Y₁₅GdO₂₄ [C2, no. 5], (110) slab, top layer YO₃, then 2 Y, from the bulk band edges | HSE06 | EA 0.21 eV